First-principles data

Formula; System; Theory; Remark; Xe 3d5/2 binding energy shift relative to Xe bonded to 2 F in gas-phase XeF2 [eV]
clean anatase TiO2(101) surface; Xe atom (no bond to the surface) of reacted XeF2 (split into Xe (with no bond to the surface) and 2 × F (on Ti)), coverage 0.86 per nm²; HSE06 ΔSCF on r2SCAN+rVV10 geometries; "not checked against measurements; other products may be lower"; -5.06